Computed values

La3SiCl3 [I4132] | r²SCAN | heat of formation: -1.96 eV atom⁻¹
Pt3Zn2 intermetallic [P-3m1] | r²SCAN | heat of formation: -0.38 eV atom⁻¹
Tb2NiAs2 [P63/mmc] | r²SCAN | heat of formation: -1.43 eV atom⁻¹
Li4EuIn [F-43m] | r²SCAN | heat of formation: -0.21 eV atom⁻¹